{"formula": "gas-phase dissociative electron attachment e⁻ + Ru(CO)4(NCMe) → Ru(CO)3(NCMe)⁻ + CO", "case": "NCMe: acetonitrile", "xc": "ωB97M-V//ωB97X-D3(BJ)", "remark": "not checked against measurements", "Eth (thermochemical, 0 K) [eV]": 0.56}
{"formula": "O-atom loss on electron ionization of gaseous SbOBr₃ (products: SbBr₃⁺ + O + 2 e⁻)", "xc": "r2SCAN-D4//ωB97X-D3(BJ)", "remark": "not checked against measurements", "Eth (thermochemical, 0 K) [eV]": 12.04}
{"formula": "gas-phase dissociative electron attachment e⁻ + HfCl3(OSiMe3) → HfCl2(OSiMe3) + Cl⁻", "xc": "PBE0-D3(BJ)//ωB97X-D3(BJ)", "remark": "not checked against measurements", "Eth (thermochemical, 0 K) [eV]": 1.75}
{"formula": "appearance of O⁺ from gaseous PtOF₂ under electron impact (co-products: PtF₂ + 2 e⁻)", "xc": "r2SCAN-D4//ωB97X-D3(BJ)", "remark": "not checked against measurements", "Eth (thermochemical, 0 K) [eV]": 16.57}
{"formula": "gas-phase dissociative electron attachment e⁻ + InMe(nBu) → InMe + nBu⁻", "xc": "r2SCAN-D4//ωB97X-D3(BJ)", "remark": "not checked against measurements", "Eth (thermochemical, 0 K) [eV]": 1.08}
{"formula": "F-atom loss on electron ionization of gaseous ZnHF (products: ZnH⁺ + F + 2 e⁻)", "xc": "r2SCAN-D4//ωB97X-D3(BJ)", "remark": "not checked against measurements", "Eth (thermochemical, 0 K) [eV]": 13.55}
{"formula": "dissociative attachment of a free electron to CoF(NH₂) (gas phase, products Co(NH₂)⁻ and F)", "xc": "B2GP-PLYP-D3(BJ)//ωB97X-D3(BJ)", "remark": "not checked against measurements", "Eth (thermochemical, 0 K) [eV]": 4.60}
{"formula": "appearance of Br⁺ from gaseous CBrI₃ under electron impact (co-products: CI₃ + 2 e⁻)", "xc": "ωB97M-V//ωB97X-D3(BJ)", "Eth (thermochemical, 0 K) [eV]": 13.85}
{"formula": "electron-impact ion-pair formation from gas-phase AsF₂ giving AsF⁺ and F⁻", "xc": "r2SCAN-D4//ωB97X-D3(BJ)", "remark": "not checked against measurements", "Eth (thermochemical, 0 K) [eV]": 10.78}
{"formula": "gas-phase DEA channel ZnCl(NH₂) + e⁻ → ZnCl + NH₂⁻", "xc": "B2GP-PLYP-D3(BJ)//ωB97X-D3(BJ)", "remark": "not checked against measurements", "Eth (thermochemical, 0 K) [eV]": 2.81}
{"formula": "the gas-phase dissociative ionization e⁻ + GaS → Ga + S⁺ + 2 e⁻", "xc": "ωB97M-V//ωB97X-D3(BJ)", "remark": "not checked against measurements", "Eth (thermochemical, 0 K) [eV]": 13.89}
{"formula": "dissociative attachment of a free electron to WO₂Cl (gas phase, products WOCl⁻ and O)", "xc": "B2GP-PLYP-D3(BJ)//ωB97X-D3(BJ)", "remark": "not checked against measurements; a ground state's spin is unsure", "Eth (thermochemical, 0 K) [eV]": 5.45}
{"formula": "gas-phase dissociative ionization e⁻ + GeMe2Br2 → GeMe2Br + Br⁺ + 2 e⁻", "xc": "CCSD(T)//ωB97X-D3(BJ)", "remark": "not checked against measurements", "Eth (thermochemical, 0 K) [eV]": 15.32}
{"formula": "electron-impact ion-pair formation from gas-phase CF₃COOH giving CF₂C(O)OH⁺ and F⁻", "case": "parent molecule: trifluoroacetic acid", "xc": "r2SCAN-D4//ωB97X-D3(BJ)", "remark": "not checked against measurements", "Eth (thermochemical, 0 K) [eV]": 10.56}
{"formula": "gas-phase ion-pair formation e⁻ + 1-C4H8 → CH3CH2CHCH⁺ (rearranged) + H⁻ + e⁻", "case": "parent molecule: 1-butene", "xc": "r2SCAN-D4//ωB97X-D3(BJ)", "remark": "not checked against measurements", "Eth (thermochemical, 0 K) [eV]": 10.99}
{"formula": "gas-phase dissociative ionization e⁻ + LaH(vinyl)2 → LaH(vinyl) + C2H3⁺ + 2 e⁻", "xc": "r2SCAN-D4//ωB97X-D3(BJ)", "remark": "not checked against measurements", "Eth (thermochemical, 0 K) [eV]": 11.87}
{"formula": "gas-phase dissociative electron attachment e⁻ + AlMe3(NHMe2) → AlMe2(NHMe2) + CH3⁻", "xc": "CCSD(T)//ωB97X-D3(BJ)", "remark": "not checked against measurements", "Eth (thermochemical, 0 K) [eV]": 3.62}
{"formula": "appearance of Cl⁺ from gaseous LaHCl₂ under electron impact (co-products: LaHCl + 2 e⁻)", "xc": "B2GP-PLYP-D3(BJ)//ωB97X-D3(BJ)", "remark": "not checked against measurements", "Eth (thermochemical, 0 K) [eV]": 18.17}
{"formula": "appearance of Cl⁺ from gaseous SiCl₃(NCO) under electron impact (co-products: SiCl₂(NCO) + 2 e⁻)", "xc": "CCSD(T)//ωB97X-D3(BJ)", "remark": "not checked against measurements", "Eth (thermochemical, 0 K) [eV]": 17.67}
{"formula": "the gas-phase dissociative electron attachment e⁻ + CF3CHF → C2HF3 + F⁻", "case": "parent molecule: 1,2,2,2-tetrafluoroethyl radical", "xc": "r2SCAN-D4//ωB97X-D3(BJ)", "remark": "not checked against measurements", "Eth (thermochemical, 0 K) [eV]": -0.18}
{"formula": "the gas-phase ion-pair formation e⁻ + Cl2 → Cl⁺ + Cl⁻ + e⁻", "case": "parent molecule: chlorine", "xc": "CCSD(T)//ωB97X-D3(BJ)", "remark": "not checked against measurements", "Eth (thermochemical, 0 K) [eV]": 11.74}
{"formula": "dissociative attachment of a free electron to CH₃Br (gas phase, products CH₂Br⁻ and H)", "xc": "CCSD(T)//ωB97X-D3(BJ)", "remark": "not checked against measurements", "Eth (thermochemical, 0 K) [eV]": 3.36}
{"formula": "gas-phase dissociative ionization e⁻ + BMe2(NH2) → BMe2 + NH2⁺ + 2 e⁻", "xc": "CCSD(T)//ωB97X-D3(BJ)", "remark": "not checked against measurements", "Eth (thermochemical, 0 K) [eV]": 16.93}
{"formula": "the gas-phase dissociative electron attachment e⁻ + Ni(C2H4)(CO) → Ni(C2H4)⁻ + CO", "xc": "r2SCAN-D4//ωB97X-D3(BJ)", "remark": "not checked against measurements", "Eth (thermochemical, 0 K) [eV]": 2.06}
{"formula": "gas-phase dissociative electron attachment e⁻ + APTES → CH3CH2OSi(CH2CH2)(OCH2CH3)2⁻ (rearranged) + CH2NH2", "case": "parent molecule: (3-aminopropyl)triethoxysilane", "xc": "PBE0-D3(BJ)//ωB97X-D3(BJ)", "remark": "not checked against measurements", "Eth (thermochemical, 0 K) [eV]": 2.68}
{"formula": "electron-impact ion-pair formation from gas-phase GeCl₂I giving GeCl₂⁺ and I⁻", "xc": "PBE0-D3(BJ)//ωB97X-D3(BJ)", "remark": "not checked against measurements", "Eth (thermochemical, 0 K) [eV]": 8.00}
{"formula": "the gas-phase dissociative electron attachment e⁻ + SiHFBr2 → SiFBr2⁻ + H", "xc": "r2SCAN-D4//ωB97X-D3(BJ)", "remark": "not checked against measurements", "Eth (thermochemical, 0 K) [eV]": 0.92}
{"formula": "the gas-phase dissociative ionization e⁻ + FeF3 → FeF2 + F⁺ + 2 e⁻", "xc": "ωB97M-V//ωB97X-D3(BJ)", "remark": "not checked against measurements", "Eth (thermochemical, 0 K) [eV]": 20.80}
{"formula": "gas-phase dissociative electron attachment e⁻ + Rh(MeCp)(CO)2 → Rh(CO)2 + MeCp⁻", "xc": "r2SCAN-D4//ωB97X-D3(BJ)", "remark": "not checked against measurements", "Eth (thermochemical, 0 K) [eV]": 2.17}
{"formula": "gas-phase dissociative electron attachment e⁻ + tBuNH2 → (CH3)2CNH2⁻ + CH3", "case": "parent molecule: tert-butylamine", "xc": "r2SCAN-D4//ωB97X-D3(BJ)", "remark": "not checked against measurements", "Eth (thermochemical, 0 K) [eV]": 3.40}
{"formula": "Cl⁻ production by DEA to gas-phase MoF₄Cl₂ with MoF₄Cl as the neutral fragment", "xc": "PBE0-D3(BJ)//ωB97X-D3(BJ)", "remark": "not checked against measurements", "Eth (thermochemical, 0 K) [eV]": -1.72}
{"formula": "Cl-atom loss on electron ionization of gaseous Mg(CF₃)Cl (products: Mg(CF₃)⁺ + Cl + 2 e⁻)", "xc": "ωB97M-V//ωB97X-D3(BJ)", "remark": "not checked against measurements", "Eth (thermochemical, 0 K) [eV]": 12.25}